DFT results

## ordered Cs1.25Rb0.75Te (Pm)
DFT (PBEsol) results
direction-averaged hole mass mh (harmonic mean): 1.199 m₀
arithmetic mean of the Voigt and Reuss shear moduli: 3.98 GPa
VRH Young's modulus: 10.71 GPa
highest zone-center phonon frequency of the computed cell: 93.54 cm⁻¹
excess enthalpy over a mechanical mixture of Pnma Cs2Te and Pnma Rb2Te: -0.530 meV atom⁻¹
Poisson's ratio (Hill): 0.344